DFT results

r2SCAN gives an O interstitial at the Σ3 (111)[1-10] symmetric tilt grain boundary of CsCl-type RuAl (segregant areal density 1.62 nm^-2) (remark: not checked against measurements) a segregation energy from the same sort of site in bulk RuAl (negative if bound) (most stable site) of -0.62 eV.